Computed values

Pd3Ag5 (Cmmm), neutral Pd vacancy (next to 10 Ag and 2 Pd), 32-atom cell
functional: HSE06 hybrid DFT
DOS within ~0.4 eV of EF: 0.244 states/eV per atom

orthorhombic Bi₂Ra₂Zn (Ibam)
functional: GGA-PBEsol
remark: without LO-TO splitting
highest phonon wavenumber at q = 0 (without LO–TO splitting): 149 cm^-1

orthorhombic Ga₃NP₂ (Imm2), neutral Ga vacancy (VGa) (next to 1 N), 30-atom supercell
functional: DD-r2SCANH
total magnetization of the cell: 1 μB
largest atomic spin magnetic moment: 0.276 μB

Nb2Cr3Fe (R-3m), W substituting for Nb, 1 in 8
functional: PBEsol+DMFT
largest paramagnetic-state d-shell local moment at long times: 0.810 μB
max. instantaneous d moment: 2.018 μB

tetragonal AlCa₂Sr(110) slab (P4mm), film thickness 10.9 Å
functional: rMS-RPBEl
DOS within ~0.2 eV of EF: 0.832 states/eV per atom

CsAgS3 (C2/c)
functional: PET-OMat-S+D3(BJ) (machine-learned potential)
atomic volume: 27.1 Å³ per atom

trigonal CF₂Sc₂ (P3̄m1), 2D form, 1-layer-thick film
functional: rVV10
enthalpy of formation: -2.52 eV atom⁻¹

orthorhombic CuOSc₃ (Cmcm)
functional: r2SCAN meta-GGA
atomic volume: 16.1 Å³ per atom

orthorhombic CaGa₂Ni(001) slab (Cmcm), film thickness 13.8 Å
functional: r2SCAN meta-GGA
avg. NN distance rNN: 2.501 Å
slab thickness between the outermost nuclei: 12.72 Å
shortest interatomic contact: 2.369 Å

monoclinic Br₅ClLi₄Rb₂ (C2)
functional: HISS+SOC
calculated band-gap energy: 5.86 eV

monoclinic As₃SnZn₂(010) slab (Cc), film thickness 18.3 Å
functional: r2SCAN meta-GGA
calculated band-gap energy: 0.00 eV

monoclinic Cd₆Cl₁₇K₆O (C2)
functional: DD-r2SCANH
remark: doubtful
calculated max. energy gap near EF: 4.465 eV

tetragonal BaCoGa₆ (P4/mmm), Ni incorporated on the Co sublattice (NiCo), 1 in every 4 substituted
functional: r2SCAN+rVV10
energy of substitution: -0.86 eV

orthorhombic silver thioarsenate (Pmn2₁)
functional: HSE06 hybrid DFT
remark: doubtful
calculated max. energy gap near EF: 1.650 eV

powellite (calcium molybdate), vanadium incorporated on the Ca sublattice, 1 in every 8 substituted
functional: HSE06 hybrid DFT
energy of substitution: 3.08 eV

monoclinic Mg₃Pt₇ (C2/m)
functional: HISS
calculated band-gap energy: 0.00 eV

orthorhombic CdO₂Rb₂(001) slab (Pbcn), film thickness 6.3 Å
functional: HSE06 hybrid DFT
electron affinity χ: 0.90 eV

trigonal Au₂CoCu₃Sn₆ (P3m1), neutral Au vacancy (VAu) (next to 1 Co, 1 Cu and 6 Sn), 36-site supercell, all Δμ = 0 relative to the elemental phases
functional: DFT-LDA
remark: doubtful: it includes the strain energy of another functional's geometry
defect formation energy: 1.45 eV

monoclinic LaSb₆Y₅(010) slab (C2/m), film thickness 6.5 Å
functional: HSE06 hybrid DFT
remark: doubtful: it includes the strain energy of another functional's geometry
surface energy σ: 1.22 J/m²

triclinic CdGe₂O₅ (P1̄), Cu incorporated on the Cd sublattice (CuCd), 1 in every 4 substituted
functional: GGA-PBEsol
total magnetization of the cell: 1 μB
largest atomic spin magnetic moment: 0.623 μB

rhombohedral Ga₅Zn₃ (R3̄m)
functional: r2SCAN meta-GGA
atomic volume: 16.7 Å³ per atom

monoclinic N₂ScY (C2/m), neutral Y vacancy (VY) (site 1 of 2), 32-site supercell, all Δμ = 0 relative to the elemental phases
functional: r2SCAN meta-GGA
defect formation energy: 9.41 eV

orthorhombic AlGa₃P₂Sb₂ (Amm2)
functional: r2SCAN meta-GGA
calculated max. energy gap near EF: 0.571 eV
calculated E_gap (HOMO-LUMO): 0.571 eV

orthorhombic IrNb (Pmma), Zr incorporated on the Nb sublattice (ZrNb) (site 1 of 2), 1 in every 12 substituted
functional: DFT-LDA
remark: doubtful: it includes the strain energy of another functional's geometry
energy of substitution: -0.21 eV